Computed values

Compound; Symmetry; Case; Theory; Remark; Result
CrRu2; Pnma; (100) surface, 7.7 Å film; LDA; -; density of states within about 0.2 eV of the Fermi level 1.182 states/eV per atom
(001)-oriented tetragonal Ru₂CoAl₂ surface; I4/mmm; thickness t = 21.1 Å; HISS; -; "density of states within about 0.2 eV of the Fermi level 0.239 states/eV per atom; spin polarisation near the Fermi level 12.94 %; largest spin moment on one atom 2.441 μB"
(110)-oriented tetragonal Sn₃AsTe₂ surface; I4/mmm; thickness t = 9.1 Å; LDA; -; density of states within about 0.2 eV of the Fermi level 0.508 states/eV per atom
(010)-oriented monoclinic MnRh₃Pt surface; P2₁/m; thickness t = 5.7 Å; r²SCAN; "not the ground state; doubtful"; "density of states within about 0.2 eV of the Fermi level 1.058 states/eV per atom; spin polarisation near the Fermi level 26.67 %; largest spin moment on one atom 4.282 μB"
Pt₂Au; -; (0001) surface slab, parent-cubic {111} orientation, thickness of about 14 Å, with replacement of the outermost platinum by palladium; r²SCAN; -; density of states within about 0.2 eV of the Fermi level 0.931 states/eV per atom
(010)-oriented monoclinic La₂AlSi surface; P2₁/m; thickness t = 12.2 Å; r2SCAN+SOC; -; density of states within about 0.2 eV of the Fermi level 0.607 states/eV per atom
monoclinic Mg₂GaAl₂; P2/m; -; HSE06; -; density of states within about 0.2 eV of the Fermi level 0.339 states/eV per atom
(100)-oriented tetragonal ZrPt₇Si₂ surface; I4/mmm; thickness t = 4.0 Å; HSE06; -; density of states within about 0.2 eV of the Fermi level 0.408 states/eV per atom
RuCuAl₄; -; (100) surface slab, thickness ≈ 12 Å, Ga substituted for the outermost Al; HISS; -; density of states within about 0.2 eV of the Fermi level 0.312 states/eV per atom
(110)-oriented tetragonal V₄W₃Mn surface; P4/mmm; thickness t = 8.5 Å; PBEsol; -; density of states within about 0.2 eV of the Fermi level 0.872 states/eV per atom
Hf4Mn; I4/m; (110) surface, 10.9 Å film; r²SCAN; -; density of states within about 0.2 eV of the Fermi level 1.150 states/eV per atom
Fe₄Zn₃; -; (001) surface slab, ≈10-Å-thick layer, film plane {100} in the underlying cubic frame; PBEsol; -; "density of states within about 0.2 eV of the Fermi level 0.824 states/eV per atom; spin polarisation near the Fermi level 26.75 %; largest spin moment on one atom 2.217 μB"